Calculated properties

The (010) surface of monoclinic HgSn$_3$SbAs (space group No. 11) (d$_{slab}$ = 8.2 Å) was studied in r2SCAN meta-GGA, where its mean distance to the closest neighbouring atom equals 2.840 angstrom, its film thickness measured between the outermost atomic centers equals 6.566 angstrom and its minimum distance between any two atoms equals 2.679 angstrom.

Within DFT (PBEsol), a (101) slab of YAuBi$_2$ (thickness ≈ 8 Å, indexed as {112} in the underlying tetragonal cell, Sb substituted for the outermost Bi) is found to have a mean distance to the closest neighbouring atom of 2.939 angstrom, a vertical height h between the lowest and highest atoms of 7.189 angstrom and a nearest-neighbour separation between a substitutional atom and the host film of 2.738 angstrom.

Within r2SCAN meta-GGA, the (010) surface of orthorhombic YRuSi (space group No. 62) (d$_{slab}$ = 4.3 Å) is found to have a mean distance to the closest neighbouring atom of 2.455 angstrom, a film thickness measured between the outermost atomic centers of 2.437 angstrom and a minimum distance between any two atoms of 2.301 angstrom.

Within HSE06 hybrid DFT, the (100) surface of monoclinic InAl$_4$As$_3$Sb$_2$ (space group No. 5) (d$_{slab}$ = 4.7 Å) is found to have a mean distance to the closest neighbouring atom of 2.667 angstrom, a film thickness measured between the outermost atomic centers of 4.027 angstrom and a minimum distance between any two atoms of 2.604 angstrom.

Within r2SCAN meta-GGA, the (110) surface of cubic RuRhAlSi (space group No. 216) (d$_{slab}$ = 8.3 Å) is found to have a mean distance to the closest neighbouring atom of 2.486 angstrom, a film thickness measured between the outermost atomic centers of 6.529 angstrom and a minimum distance between any two atoms of 2.433 angstrom.

The (010) surface of monoclinic Be$_2$HgZnSe$_4$ (space group No. 8) (d$_{slab}$ = 3.9 Å) was studied in HSE06 hybrid DFT, where its mean distance to the closest neighbouring atom equals 2.232 angstrom, its film thickness measured between the outermost atomic centers equals 2.620 angstrom and its minimum distance between any two atoms equals 2.134 angstrom.

A sheet of Ge4SSe3 (space group P21/m) (3 layers) was studied in rVV10, where its mean distance to the closest neighbouring atom equals 2.558 angstrom, its vertical height h between the lowest and highest atoms equals 13.86 angstrom and its average interlayer spacing equals 5.574 angstrom.

The (001) surface of orthorhombic BiAsS$_3$ (space group No. 62) (d$_{slab}$ = 13.0 Å) was studied in HSE06 hybrid DFT, where its mean distance to the closest neighbouring atom equals 2.415 angstrom, its film thickness measured between the outermost atomic centers equals 11.92 angstrom and its minimum distance between any two atoms equals 2.285 angstrom.

Within r2SCAN meta-GGA, the (110) surface of cubic Ca$_2$AuBi (space group No. 225) (d$_{slab}$ = 7.9 Å) is found to have a mean distance to the closest neighbouring atom of 3.167 angstrom, a film thickness measured between the outermost atomic centers of 5.703 angstrom and a minimum distance between any two atoms of 3.062 angstrom.

Within DFT (PBEsol), a (010) slab of Mn$_3$Fe$_2$Co (thickness: approx. 8 Å, indexing: ordered cell, substitution: Ni for outermost Mn) (remark: doubtful) is found to have a mean distance to the closest neighbouring atom of 2.361 angstrom, a vertical height h between the lowest and highest atoms of 6.189 angstrom and a nearest-neighbour separation between a substitutional atom and the host film of 2.351 angstrom.

The (110) surface of Rh2ZnB (space group Cmcm) (11.2 Å film) was studied in r2SCAN meta-GGA, where its mean distance to the closest neighbouring atom equals 2.203 angstrom, its film thickness measured between the outermost atomic centers equals 10.17 angstrom and its minimum distance between any two atoms equals 2.010 angstrom.

Within r2SCAN meta-GGA, the (100) surface of tetragonal Y$_2$ScGe$_2$ (space group No. 127) (d$_{slab}$ = 14.5 Å) is found to have a mean distance to the closest neighbouring atom of 2.796 angstrom, a film thickness measured between the outermost atomic centers of 13.39 angstrom and a minimum distance between any two atoms of 2.553 angstrom.

Within r2SCAN meta-GGA, the (100) surface of Si4CGe3 (space group I-42m) (7.9 Å film) is found to have a mean distance to the closest neighbouring atom of 2.138 angstrom, a film thickness measured between the outermost atomic centers of 6.106 angstrom and a minimum distance between any two atoms of 1.942 angstrom.

A (001) film of MoPt2 (about 12 Å thick, with Ni for the outermost Pt) was studied in DFT (PBEsol), where its mean distance to the closest neighbouring atom equals 2.602 angstrom, its vertical height h between the lowest and highest atoms equals 10.53 angstrom and its nearest-neighbour separation between a substitutional atom and the host film equals 2.493 angstrom.

Within DFT (PBEsol), a (100) slab of BaCoNiP$_2$ (thickness ~8 Å, Ca replacing the outermost Ba atoms) is found to have a mean distance to the closest neighbouring atom of 2.335 angstrom, a vertical height h between the lowest and highest atoms of 5.972 angstrom and a nearest-neighbour separation between a substitutional atom and the host film of 2.993 angstrom.

Within HSE06 hybrid DFT, the (100) surface of orthorhombic BaCaZnBi$_2$ (space group No. 36) (d$_{slab}$ = 7.1 Å) is found to have a mean distance to the closest neighbouring atom of 2.978 angstrom, a film thickness measured between the outermost atomic centers of 5.290 angstrom and a minimum distance between any two atoms of 2.712 angstrom.